DFT results

Sc₇BiO₄S₈ (space group I4mm) by r2SCAN (remark: doubtful: the average over energy may be far from the value at the Fermi level itself, and can even change the other way) -> electronic DOS in a window of about ±0.4 eV centered on the Fermi energy 0.112 states/eV per atom
La₂MnZnAs₂Se₂ (space group P4̄m2) by BLYP (remark: not the ground state) -> electronic DOS in a window of about ±0.4 eV centered on the Fermi energy 0.700 states/eV per atom, maximum spin magnetic moment on a single atom 3.205 Bohr magnetons
AuSn₂Sb₃ (space group Cm), Cm order by PBEsol -> electronic DOS in a window of about ±0.4 eV centered on the Fermi energy 0.278 states/eV per atom, total-energy difference E − E(ordered Cc) 11.67 meV atom⁻¹
HfPd₆Ag (space group Amm2) by PBEsol (remark: doubtful: it relaxed to a cell whose proportions differ from the given one's by over 8%) -> electronic DOS in a window of about ±0.4 eV centered on the Fermi energy 0.796 states/eV per atom, total-energy difference E − E(ordered P4/mmm) 4.660 meV atom⁻¹
Ba₃RuFe₂O₉ (space group P3̄m1) by HSE06 -> electronic DOS in a window of about ±0.4 eV centered on the Fermi energy 0.088 states/eV per atom, spin polarization P close to the Fermi level 99.22 %, maximum spin magnetic moment on a single atom 3.955 Bohr magnetons
La₂Cu₂O₅ (space group Pbam), +1.2% biaxial strain in the (001) plane by LDA -> electronic DOS in a window of about ±0.4 eV centered on the Fermi energy 0.247 states/eV per atom
V₁₀CuAu (space group C2/m), +3% shear strain between [010] and [100] by r2SCAN+SOC -> electronic DOS in a window of about ±0.4 eV centered on the Fermi energy 1.016 states/eV per atom
Sn₅S₆ (space group R3̄m) by vdW-DF-cx -> electronic DOS in a window of about ±0.4 eV centered on the Fermi energy 0.405 states/eV per atom
ZrNbSn2Se8 (space group Pm) by r2SCAN+D3(BJ) -> electronic DOS in a window of about ±0.4 eV centered on the Fermi energy 0.244 states/eV per atom
ordered Bi₂Se₀.₅S₀.₅ (space group P3̄m1) by optPBE-vdW -> electronic DOS in a window of about ±0.4 eV centered on the Fermi energy 0.506 states/eV per atom
WFeRu₆ (space group P4/mmm), +3.38% shear strain between [001] and [110] by HSE06 (remark: not the ground state) -> electronic DOS in a window of about ±0.4 eV centered on the Fermi energy 0.829 states/eV per atom, maximum spin magnetic moment on a single atom 3.421 Bohr magnetons
CdI2-type FeBr2 (space group P-3m1), spins parallel by rVV10 -> electronic DOS in a window of about ±0.4 eV centered on the Fermi energy 0.848 states/eV per atom, spin polarization P close to the Fermi level -98.83 %, maximum spin magnetic moment on a single atom 3.467 Bohr magnetons [observed: FeBr2 (hexagonal, P-3m1): ordered moment 4.4 μB (for Fe, neutron diffraction)]